Calculated properties

HSE06 ΔSCF on r²SCAN+rVV10 geometries run on clean MgO(100) surface, surface Mg atom (bonded to 5 O, and to I of the adsorbate; level with the adsorbate-free surface's top heavy atom; one of 2 alike) beside intact adsorbed SiH2I2, coverage 0.71 per nm² (remark: its lab check passed, but had no case like this; its calibration, in a metal, may not carry over) finished: Mg 2p3/2 core-level binding energy (CLBE, from the surface's pre-adsorption vacuum level, aligned to one measured peak) = 53.88 eV